Computed values

Si₄₆N₃₂C₂₆H₂₈ model of a-SiCN:H at 21 at% H, one N2 molecule, at the bottleneck in one periodic cell, closest contact 1.93 Å between N of the gas and H of the glass, opening centred 1.21 Å from the nearest atom of the undisturbed structure | r²SCAN+rVV10 (remark: not checked against measurements; the glass is a bond-switching model; for the intact gas, which may also react with the glass; the gas only turns or shifts at the saddle; the gas is partly an ion, which semilocal DFT favours) | activation energy of permeability (peak of the lowest-barrier path across the glass, gas-phase reference): 4.41 eV | diffusion barrier (highest point on the lowest-barrier path through the glass, relative to the lowest-energy site): 4.66 eV | ΔZPE (permeation barrier): 0.08 eV
dehydrated surface of amorphous SiO₂ with strained, exposed silicon sites and free OH groups at 1.4 nm⁻², band of the antisymmetric Hf-Cl stretch of Cl bonded to Hf (2 modes per cell) at the reacting site after the step O-H* + HfCl4 → O-HfCl3* + HCl, A_cell = 1.5 nm² | r²SCAN+rVV10 (remark: such values missed their lab check in r2SCAN+rVV10; one small patch, and a learned potential made the glass; the product may have lower forms) | intensity-weighted average harmonic wavenumber: 395 cm-1
V_O near the a-ZrO₂/a-Al₂O₃ interface, z = 5.2 Å into a-Al₂O₃ (z = 0 at interface 2), bonding neighbors: 3 Al | HISS (remark: one site in one model; shallow levels aren't counted; a lower structure may be missing) | equilibrium charge state for E_F = E_VBM of a-ZrO₂: 2 e | defect charge state with the Fermi level at the conduction band edge of amorphous ZrO₂: 0.00 e
polar orthorhombic (Pca21) ZrO2, (111) film at 0% biaxial strain, single domain, axis 1 the long one and 3 along the polarization as counted from fluorite | DFT-LDA (remark: not checked against measurements) | C11: 405 GPa | C22: 394 GPa | C33: 373 GPa | C23: 133 GPa | C13: 129 GPa | C12: 167 GPa
amorphous InGaZnO_x (In/Ga/Zn molar ratio 1/1/4), O atom (bonded to 1 In and 3 Zn; 3.97 Å from the defect) at an O vacancy holding one H (charge -1; as H on metal; the missing O was bonded to 2 Ga and 1 Zn; nearest metals Ga at 1.8 Å, Zn at 1.9 Å, Ga at 2.7 Å, Ga at 3.1 Å and Ga at 3.4 Å) | r2SCAN meta-GGA (remark: such values missed their lab check; a learned potential made the glass; it may ionize in a larger cell; metals trap two of the electrons, and in HSE06 such forms are almost never as stable as charge +1) | ¹⁷O quadrupole coupling C_Q (eQV_zz/h): 2.82 MHz | EFG tensor asymmetry: 0.60
BBB adsorbed on Al-terminated theta-CuAl₂(001) | rev-vdW-DF2 | shortest adsorbate-to-substrate B–Al bond distance: 2.05 angstrom | shortest adsorbate-to-substrate B–Cu bond distance: 2.10 angstrom | longest intra-adsorbate B-B bond length: 1.62 angstrom
HF on the Al-terminated (110) surface of Al₃Ti | optB88-vdW//rev-vdW-DF2 (remark: the same calculation in rev-vdW-DF2 missed its lab check on binding energies) | G_ads (harmonic), 10 Pa, 200 °C: 0.61 eV | G_ads (harmonic), 10 Pa, 300 °C: 0.78 eV | G_ads (harmonic), 10 Pa, 400 °C: 0.96 eV
interstitial Cl in a non-crystalline In-Ga-Zn mixed oxide (In:Ga:Zn = 2:1:2 by moles of metal), at a site where it rests at charge -1 as a chloride ion, with Cl bonded to Zn at 2.45 Å, In at 2.58 Å, Zn at 2.63 Å, In at 2.76 Å, Fermi level at the conduction band minimum, against ½Cl2 | r2SCAN meta-GGA (remark: a learned potential made the glass; not checked against measurements; one site in one model) | formation energy of the defect in the -1 charge state: -0.54 eV
N vacancy near the interface of pseudomorphic Al₀.₂₅Ga₀.₇₅N on GaN(0001), 4.1 Å into the Al0.25Ga0.75N from interface 2, the N face, (000-1), of GaN against Al0.25Ga0.75N, at a site bonded to 1 Al + 3 Ga | HSE06 hybrid DFT (remark: one site in one model; this method missed its lab check) | configuration coordinate displacement ΔQ for the +3/+1 transition: 7.6 amu^½ Å
tetragonal MoSi₂ (I4/mmm, tetragonal), vacancy-mediated Au diffusion, Mo-site substitutional–vacancy pair, vacancy also on the Mo site | r2SCAN meta-GGA (remark: not checked against measurements; may not be converged with the cell's size) | impurity–vacancy binding energy (positive if attractive): 0.39 eV
fully OH-covered 4H-SiC(0001) with one OH on each top Si site, reaction O-H* + MoOCl4 → O-MoOCl3* + HCl, surface cell area 0.98 nm², p = 10 Pa | transition-state theory on HSE06-D3(BJ)//r²SCAN+rVV10 (remark: r2SCAN+rVV10 missed its lab check on sticking probabilities; a higher saddle may lie on the way; an electron probably moves on adsorption; its electronic state is in doubt; on the hexagonally stacked one of this polytype's two terraces) | log10 of the net rate per site in s⁻¹ at 150 °C, ignoring competing reactions: -7.5 | log10 of the net rate per site in s⁻¹ at 250 °C, ignoring competing reactions: -6.4 | log10 of the net rate per site in s⁻¹ at 350 °C, ignoring competing reactions: -5.6 | log10 of the net rate per site in s⁻¹ at 450 °C, ignoring competing reactions: -5.0
the gas-phase dissociation GeF3(OH)⁺ → GeF2(OH) + F⁺ | ωB97M-V//ωB97X-D3(BJ) (remark: not checked against measurements) | dissociation energy at 0 K: 10.15 eV
clean cobalt (0001) surface, reaction [C5H7O2]* + Hf(NMe2)4 → NMe2* + [C5H7O2]Hf(NMe2)3* (Hf(NMe2)4 = tetrakis(dimethylamido)hafnium) at a full inhibitor layer of acetylacetone (enol) (bound by Hacac → C5H7O2* + ½ H2; 2.7 per nm²), surface cell area 1.47 nm², p = 10 Pa | transition-state theory on rev-vdW-DF2//r²SCAN+rVV10 (remark: not checked against measurements; a higher saddle may lie on the way; an unconfirmed saddle; other bonds change too; the product can fall back, so it assumes a further step that takes 1 s; with estimated vibrations) | log10 of the net rate per site in s⁻¹ at 150 °C, ignoring competing reactions: -31.5 | log10 of the net rate per site in s⁻¹ at 250 °C, ignoring competing reactions: -27.6 | log10 of the net rate per site in s⁻¹ at 350 °C, ignoring competing reactions: -26.1
CH₃NH on the Al-terminated (100) surface of RuAl | r²SCAN+rVV10//rev-vdW-DF2 (remark: the same calculation in rev-vdW-DF2 missed its lab check) | energy of formation from CH₄(g), NH₃(g) and H₂(g): 0.02 eV
adsorbed CHCHCHC on Ni(111) | optB88-vdW//rev-vdW-DF2 (remark: the same calculation in rev-vdW-DF2 missed its lab check) | ΔE_f [CH₄(g)/H₂(g) reference]: 4.44 eV
bare Cu(111), reaction [C8H17S]* + Ru(EtCp)2 → EtCp* + [C8H17S]Ru(EtCp) (Ru(EtCp)2 = bis(ethylcyclopentadienyl)ruthenium) at a full inhibitor layer of 1-octanethiol (bound by OctSH → C8H17S* + ½ H2; 6.1 per nm²), less one molecule per cell,, 1.48 nm² cell | optB88-vdW//r²SCAN+rVV10 (remark: not checked against measurements) | reaction energy between isolated reactants and isolated products: 3.53 eV
H-elimination step SiH₂N(C(CH₃)(NCH₃))(CH₃)(ad) → SiHN(C(CH₃)(NCH₃))(CH₃)(ad) + H(ad) on the Ni termination of δ-Ni₂Si(100) (axis convention b < a < c) | rev-vdW-DF2 (remark: not checked against measurements) | ΔE of reaction with adsorbates at infinite separation: 0.09 eV
gaseous GeH2MeCl, name: chloro(methyl)germane | ωB97M-V//ωB97X-D3(BJ) | Cl 3p AO contribution to the ionized MO (vertical ionization): 60 % | C 2p AO contribution to the ionized MO (vertical ionization): 22 % | H 1s AO contribution to the ionized MO (vertical ionization): 11 % | Ge 4p AO contribution to the ionized MO (vertical ionization): 5 % | r_rms of the orbital vacated on vertical ionisation: 1.9 angstrom
amorphous InZnO_x (In/Zn = 5/1), O atom (neighbours In at 2.05 Å (which has 5 O), In at 2.10 Å (6 O), In at 2.19 Å (6 O); H at 2.28 Å; 2.28 Å from the defect) at interstitial H (charge -1; as H on metal; nearest metals In at 1.9 Å, In at 2.0 Å, In at 2.2 Å, In at 3.2 Å and Zn at 3.3 Å) | HSE06 ΔSCF on r²SCAN geometries (remark: not checked against measurements; a learned potential made the glass; usually not the lowest form at this charge; without the cell's charged background, about 0.2 eV higher per unit of positive charge) | oxygen 1s core-level binding energy minus its mean value in the film without defects: -0.65 eV
amorphous In-Zn oxide (In:Zn = 1:1), Zn atom (bonded to 4 O and 1 H; to 4 O without the defect; 1.74 Å from the defect) at an O vacancy holding one H (charge -1; as H on metal; the missing O was bonded to 1 In and 3 Zn; nearest metals Zn at 1.8 Å, Zn at 2.1 Å, In at 2.2 Å, Zn at 2.4 Å and Zn at 3.3 Å) | HSE06 on r²SCAN geometries (remark: such values missed their lab check; a learned potential made the glass; it may ionize in a larger cell; metals trap two of the electrons, and in HSE06 such forms are almost never as stable as charge +1) | nuclear quadrupole coupling constant C_Q of ⁶⁷Zn: 15.4 MHz
amorphous HfO2 with 6.7 OH per nm², reaction O-H* + HfCl4 → O-HfCl3* + HCl at a full inhibitor layer of 2,2,6,6-tetramethyl-3,5-heptanedione (enol) (bound by Hthd + OH* → C11H19O2* + H2O; 1.7 per nm²), less one molecule per cell,, 1.19 nm² cell | rev-vdW-DF2//r²SCAN+rVV10 (remark: not checked against measurements; an unconfirmed saddle; one patch of a glass that a learned potential made) | saddle-point energy relative to the isolated reactants: -1.61 eV | activation barrier relative to the adsorbed state: 0.56 eV | ΔE_TS, inhibited minus uninhibited surface, each at its best site: -0.30 eV
adsorbate-free W(110), C atom (bonded to 3 C and Ru; one of 2 alike) of intact adsorbed tricarbonyl(2,3-dimethylbutadiene)ruthenium, coverage 0.88 × 10¹⁴ cm⁻² | r²SCAN on r²SCAN+rVV10 geometries (remark: at best metastable, as a reacted form is lower; a charge-transfer final state, so the main line may lie higher) | Bader charge on core-ionised C, counting the hole's positive charge: -1.20 e | extra electrons in the adsorbate's Bader volumes with the core hole relative to the ground state (overestimate of charge transfer): 0.81
oxygen vacancy in amorphous In₂O₃, model 4 (180 atoms/cell), Fermi level at E_C, reservoir ½O₂ | DD-PBE0 (remark: a learned potential made the glass; not checked against measurements; the highest saddle's energy is only estimated) | formation energy of the most stable site plus percolation barrier for migration, charge +2: 2.63 eV
gaseous GaMe(vinyl), name: methyl(vinyl)gallium | B2GP-PLYP-D3(BJ)//ωB97X-D3(BJ) (remark: not checked against measurements) | vertical ionization potential: 7.05 eV | first adiabatic ionization energy: 5.92 eV | EA_v: 0.59 eV | adiabatic electron affinity: 1.09 eV | vertical detachment energy (VDE) of the anion: 1.42 eV
AlN(10-10), with one F on each top Al and one H on each top N, after replacing 6.5 N per nm² by 3 F each, A = 0.93 nm² per surface cell | rev-vdW-DF2//r²SCAN+rVV10 (remark: a rebuilt layer, which a real surface needn't reach) | vacuum-level shift ΔE_vac from the unmodified surface, with the slab-interior potential as reference: -0.56 eV
H/Ge(100)-(2×1) at 1 ML coverage (one H on each dimerized Ge), band of the bend of GeH bonded to three Ge (10 modes per cell) at the reacting site before the step Ge-H* + Hf(NEtMe)4 → Ge-Hf(NEtMe)3* + HNEtMe, A_cell = 1.3 nm² | r²SCAN+rVV10 | intensity-weighted average harmonic wavenumber: 555 cm-1 | harmonic frequency with H replaced by D: 396 cm-1
gaseous SbMe2(NHtBu) | PBE0-D3(BJ) | molecular dipole: 0.88 D | highest occupied molecular orbital eigenvalue, ε_HOMO: -6.37 eV | calculated HOMO–LUMO gap: 6.13 eV | ZPE correction to the electronic energy: 551.4 kJ/mol | S°(298 K): 467 J/(mol K) | ω of the strongest IR band (harmonic): 1254 cm-1
amorphous Al2O3 with 7.2 OH per nm², reaction O-H* + AlMe2(OiPr) → O-AlMe2* + iPrOH (AlMe2(OiPr) = isopropoxodimethylaluminium) at a full inhibitor layer of bis(dimethylamino)dimethylsilane (bound by SiMe2(NMe2)2 + H* → SiC4H12N* + C2H7N; 1.8 per nm²), less one molecule per cell,, 1.11 nm² cell | ωB97M-V//r²SCAN+rVV10 (remark: not checked against measurements; one patch of a glass that a learned potential made; the slab has a lower form) | saddle-point energy relative to the isolated reactants: -1.57 eV | activation barrier relative to the adsorbed state: 0.99 eV | ΔE_TS, inhibited minus uninhibited surface, each at its best site: 0.75 eV | ΔE_rxn (separated reactants → adsorbed products): -2.14 eV | reaction energy between isolated reactants and isolated products: -1.12 eV
H substituting for O in an orthorhombic Hf₀.₅Zr₀.₅O₂ stack between TiN(111) electrodes with 5.6 nm⁻² excess O, mixed Ti/Zr site (3 Ti, 1 Zr), 1.2 Å from the electrode's outermost plane at interface 2, 6.3×10¹³ cm⁻² | DFT (PBEsol) (remark: one site in one model; another form of the defect shifts it differently; the oxide holds a little charge at the Fermi level; only its sign was checked against measurements) | shift of the metal/oxide barrier for electrons (positive toward higher effective work function): -0.02 eV
gas-phase reaction Mg(NHtBu)2 → Mg(NHtBu) + NHtBu | a collision-limit estimate on PBE0-D3(BJ) (remark: not checked against measurements) | log10 of the upper limit to the high-pressure-limit rate constant (s⁻¹) at 200 °C: -14.0 | log10 of the upper limit to the high-pressure-limit rate constant (s⁻¹) at 300 °C: -8.0 | log10 of the upper limit to the high-pressure-limit rate constant (s⁻¹) at 400 °C: -3.9
surface dissociation step TiNCl₃* + * → TiNCl₂* + Cl* on N/Ti-terminated TiN(100) | r²SCAN+rVV10//rev-vdW-DF2 (remark: this method puts whole depositions too far uphill) | ΔE of reaction with adsorbates at infinite separation: 0.33 eV
gaseous hafnium tetrabromide (HfBr4), Hf atom (bonded to 4 Br), isolated molecule | PBEsol ΔSCF on r²SCAN+rVV10 geometries (remark: its lab check passed, but lacked some of these elements; its calibration, in a metal, may not carry over; less sure for a transition metal in a compound) | hafnium 4f7/2 ionisation energy referred to the vacuum level and calibrated against one measured line: 23.50 eV